Q: What does a learned potential, on a structure that the potential relaxed and DFT didn't give for Cs2Si2Te2S3 (space group P213)?
A: The MLIP-relaxed volume (no DFT relaxation) is 36.67 Å³ per atom, the energy of formation ΔEf from a machine-learned interatomic potential at the geometry optimized with that potential rather than DFT is -0.933 eV/atom and the MLIP energy above competing phases (MLIP-relaxed structure, no DFT relaxation) is 40 meV per atom.

Q: What does a learned potential, on a structure that the potential relaxed and DFT didn't give for Ag7TlTe (space group P4/nmm)?
A: The MLIP-relaxed volume (no DFT relaxation) is 20.01 Å³ per atom, the energy of formation ΔEf from a machine-learned interatomic potential at the geometry optimized with that potential rather than DFT is -0.036 eV/atom and the MLIP energy above competing phases (MLIP-relaxed structure, no DFT relaxation) is 32 meV per atom.

Q: What does a learned potential, on a structure that the potential relaxed and DFT didn't give for CaPrNiAlO6 (space group R3)?
A: The MLIP-relaxed volume (no DFT relaxation) is 10.21 Å³ per atom, the energy of formation ΔEf from a machine-learned interatomic potential at the geometry optimized with that potential rather than DFT is -2.765 eV/atom and the MLIP energy above competing phases (MLIP-relaxed structure, no DFT relaxation) is 43 meV per atom.

Q: What does a learned potential, on a structure that the potential relaxed and DFT didn't give for OsSiTe (space group Pmn21)?
A: The MLIP-relaxed volume (no DFT relaxation) is 18.46 Å³ per atom, the energy of formation ΔEf from a machine-learned interatomic potential at the geometry optimized with that potential rather than DFT is -0.094 eV/atom and the MLIP energy above competing phases (MLIP-relaxed structure, no DFT relaxation) is 198 meV per atom.

Task: estimate the a learned potential, on a structure that the potential relaxed and DFT didn't result for NaLiLu2Si4O12 (space group I41/a).
Answer: MLIP-relaxed volume (no DFT relaxation) 10.03 Å³ per atom, energy of formation ΔEf from a machine-learned interatomic potential at the geometry optimized with that potential rather than DFT -3.229 eV/atom and MLIP energy above competing phases (MLIP-relaxed structure, no DFT relaxation) 99 meV per atom

Q: What does a learned potential, on a structure that the potential relaxed and DFT didn't give for LiB5N4 (space group Cmmm)?
A: The MLIP-relaxed volume (no DFT relaxation) is 9.20 Å³ per atom, the energy of formation ΔEf from a machine-learned interatomic potential at the geometry optimized with that potential rather than DFT is -0.940 eV/atom and the MLIP energy above competing phases (MLIP-relaxed structure, no DFT relaxation) is 170 meV per atom.

Q: What does a learned potential, on a structure that the potential relaxed and DFT didn't give for VClF2 (space group Immm)?
A: The MLIP-relaxed volume (no DFT relaxation) is 16.98 Å³ per atom, the energy of formation ΔEf from a machine-learned interatomic potential at the geometry optimized with that potential rather than DFT is -2.559 eV/atom and the MLIP energy above competing phases (MLIP-relaxed structure, no DFT relaxation) is 57 meV per atom.

Task: estimate the a learned potential, on a structure that the potential relaxed and DFT didn't result for CuAu5S4 (space group I-4).
Answer: MLIP-relaxed volume (no DFT relaxation) 23.00 Å³ per atom, energy of formation ΔEf from a machine-learned interatomic potential at the geometry optimized with that potential rather than DFT 0.152 eV/atom and MLIP energy above competing phases (MLIP-relaxed structure, no DFT relaxation) 203 meV per atom